formula & case & method & remark & computed mean energy of the lowest majority-spin Ti d gap level relative to the VBM [eV] & computed bottom of the lowest majority-spin Ti d level in the gap (above the valence band edge) [eV] & computed top of the lowest in-gap Ti d level in the majority-spin channel, above the VBM [eV] & percentage occupation of the lowest majority-spin Ti d-derived level in the band gap [%] & share on Ti of the lowest majority-spin Ti d level in the gap [%] \\
\hline
GaAs (F-43m) with Ti on 3.12% of the Ga sites (6.9×10²⁰ cm⁻³) & periodic array of neutral dopants, at the undoped r2SCAN lattice, site symmetry -42m, no spin-orbit coupling & TASK on r2SCAN geometries & not checked against measurements; another form is close in energy, and other methods may prefer it & 0.60 & 0.54 & 0.63 & 100 & 80 \\